Calculated properties

Se_W in free-standing monolayer 2H-WSe2 under 4% biaxial tensile strain by rev-vdW-DF2 -> most stable charge with Fermi level in mid gap 0.00 e
an adatom of I on free-standing monolayer 2H-MoS2 by rev-vdW-DF2 -> most stable charge with Fermi level in mid gap 0.00 e
CH2 on S's site in free-standing monolayer 2H-WS2 by dielectric-dependent range-separated hybrid r2SCAN -> most stable charge with Fermi level in mid gap 0.00 e, only stable charge 0.00 e